Calculated properties

At the r2SCAN level, LaRhAu2 in C2/c (remark: elastically unstable) shows an elastic constant (C11) of 117 GPa, an elastic constant (C12) of 68.4 GPa, an elastic constant (C13) of 98.8 GPa, an elastic constant (C22) of 156 GPa, an elastic constant (C23) of 88.8 GPa and an elastic constant (C33) of 147 GPa. According to r2SCAN, Ag8Mg3Sr3 in Immm has a colour CIELAB (L*) of 90, a colour CIELAB (a*) of 0.00, a colour CIELAB (b*) of 2 and a colour CIELAB (C*) of 2. According to r2SCAN, AcScZn2Al2 in P-3m1 has a colour CIELAB (L*) of 77, a colour CIELAB (a*) of 1, a colour CIELAB (b*) of -1 and a colour CIELAB (C*) of 1. At the r2SCAN level, Cu5Pd5Sr2 in Pmmm shows an electrons per atom (filled shells, Pd 4d) of 9.5, a band centre from the Fermi level (filled shells, Pd 4d) of -2.60 eV, an electrons per atom (filled shells, Cu 3d) of 9.8 and a band centre from the Fermi level (filled shells, Cu 3d) of -2.45 eV.